- Sn2CuAu2Co (Immm), uniaxially strained by +1.5% along [100]: PET-OMat-S (machine-learned potential) (remark: not the ground state; without LO-TO splitting) highest zone-center phonon frequency 181 cm⁻¹
- Cu2HgPbS2Te2 (Fmm2): DFT-PBEsol (remark: without LO-TO splitting) highest zone-center phonon frequency 267 cm⁻¹